Calculated properties

rock-salt NSc, -0.75% biaxial strain in the (110) plane
functional: HSE06
calculated Eg^dir: 1.924 eV
strain energy: 2.053 meV per atom
average in-plane stress (tensile positive): -3.926 GPa
expt.: unstrained NSc (rock-salt, Fm-3m): smallest direct gap = 2.1 eV

4H-CGe (P6₃mc), -4.5% uniaxial strain along [0001]
functional: GW (G₀W₀@PBEsol)
calculated Eg^dir: 3.459 eV

ordered Ga₀.₂In₀.₈As₀.₂Sb₀.₈ (Cm)
functional: HSE06
calculated Eg^dir: 0.258 eV

C14H6Br2O2 (P-1), at 6 GPa
functional: optB86b-vdW
calculated Eg^dir: 0.926 eV

C5H5ClIN (P21/m), -2.25% uniaxial strain along [001], other dimensions held
functional: evGW0@PBEsol
calculated Eg^dir: 4.911 eV

HgPb₃SnTe₅ (R3m)
functional: HSE06
calculated Eg^dir: 0.811 eV

Cd2Zn5Te7 (R3m)
functional: HSE06
calculated Eg^dir: 1.787 eV

Cd5S3Te2 (Imm2), +0.75% biaxial strain in the (010) plane
functional: r2SCAN
calculated Eg^dir: 0.707 eV

C₁₂H₁₂N₂Te₂ (P1̄)
functional: HSE06+D3
calculated Eg^dir: 2.267 eV
orientationally averaged effective hole mass (harmonic average): 1.401 m_e

Cd₆O₈Ti (Fm3̄m), at 2 GPa
functional: HSE12s
calculated Eg^dir: 1.979 eV

GeSe₂ (I4̄2d)
functional: DD-r2SCANH
calculated Eg^dir: 3.143 eV
expt.: GeSe2 (P21/c): band gap = 2.5 eV (crystalline)

C10H14O4Pt (P-1), at 1.5 GPa
functional: LDA
calculated Eg^dir: 2.357 eV